Ta2SiSeTe in P3m1, +2% uniaxial strain along [1-100], other dimensions held | OFR2 | calculated E$_{g}$ 0.00 eV
MnFe$_{11}$Ir$_{4}$ in #221, -0.8% biaxial strain in the (001) plane | PBEsol+DMFT | calculated E$_{g}$ 0.00 eV
Ta$_{2}$N in #162, -2.4% uniaxial strain along [1-100] | hybrid DFT (HSE06) | calculated E$_{g}$ 0.00 eV [measured: unstrained Ta2N (hexagonal, P63/mmc): band gap = 0 eV (metallic, no gap)]
Cr2MoSe4Te2 in P3m1 | HSEsol (remark: not the ground state; doubtful) | calculated E$_{g}$ 0.00 eV
C$_{6}$N$_{4}$ in #221 | TASK | calculated E$_{g}$ 4.23 eV
V$_{9}$Nb$_{4}$ in #166 | DFT (r2SCAN) | calculated E$_{g}$ 0.00 eV
Si$_{2}$ZrGeO$_{8}$ in #121 | DFT-PBEsol | calculated E$_{g}$ 3.36 eV
Cu2ZnGeS4 (CZGS) in Ama2 | DFT-PBEsol | calculated E$_{g}$ 0.29 eV [measured: Cu2ZnGeS4 (phase not stated): band gap = 2.28 eV]